Compound, Symmetry, Functional, Remark, Maximum zone-center phonon frequency (no LO-TO splitting) [cm^-1]
CuHfZn6, P4/mmm, SevenNet-0 (machine-learned potential), doubtful: it relaxed to a cell whose proportions differ from the given one's by over 8%; without LO-TO splitting, 170